DFT results

When tetragonal InGaTe2 (space group #140) (uniaxial strain ε = -0.5% along [100]) is calculated with MACE-MPA-0 (machine-learned potential) (remark: without LO-TO splitting), the highest-frequency Γ mode without LO–TO splitting is 209 cm^-1.

We ran DFT-r2SCAN on monoclinic Cs4Cd2Se3S (space group #8) and found that its V/N is 38.1 Å³ per atom.

We ran DFT (LDA) on orthorhombic LaYAl2 (space group #38) (at the lattice parameters of LaYGa2) and found that its average DOS within approximately ±0.2 eV of the Fermi level is 0.939 states/eV per atom and its avg. Fermi velocity vF is 2.412 10⁵ m/s.

When monoclinic Cu2CdPbS2Se2 (space group #5) is calculated with PET-MAD-S 1.6 (machine-learned potential) (remark: without LO-TO splitting), the highest-frequency Γ mode without LO–TO splitting is 283 cm^-1.

When monoclinic Ge2Bi2Te3Se3 (space group #8) is calculated with rVV10, the bulk modulus K is 26 GPa.

When tetragonal CsRbHfBr6 (space group #82) is calculated with DFT-r2SCAN (remark: doubtful), the formation enthalpy is -2.02 eV per atom.

When trigonal Ni2Ga2Sn (space group #164) (under biaxial strain of -4.5% in the (0001) plane, other dimensions fixed) is calculated with r2SCAN+SOC, the theoretical E_gap is 0.00 eV.

We ran SevenNet-l3i5 (machine-learned potential) on tetragonal Pt4Zn3Al (space group #139) (remark: without LO-TO splitting) and found that its highest-frequency Γ mode without LO–TO splitting is 276 cm^-1.

We ran DFT-r2SCAN on cubic HfScZn2 (space group #225) (at the lattice parameters of HfTiZn2) and found that its average nearest-neighbor distance is 2.776 Å and its mean distance d_avg of the 8 nearest atoms from the Sc site is 2.776 Å.

When tetragonal Pd4CuAl3 (space group #123) is calculated with PET-MAD-S 1.6 (machine-learned potential), the single-crystal elastic constant C44 is 84.07 GPa and the Voigt-Reuss-Hill Poisson ratio ν_VRH is 0.371.

When Sr2CuO3 (space group Immm) is calculated with PET-MAD-S 1.6 (machine-learned potential), the lowest zone-center optical phonon frequency (negative if imaginary) is 119.9 cm^-1.

We ran PBEsol+SOC on rhombohedral Sc2Mn3Ir (space group #166) and found that its average DOS within approximately ±0.2 eV of the Fermi level is 1.194 states/eV per atom, its largest atomic spin magnetic moment is 0.374 Bohr magnetons and its maximum absolute local orbital moment is 0.014 Bohr magnetons.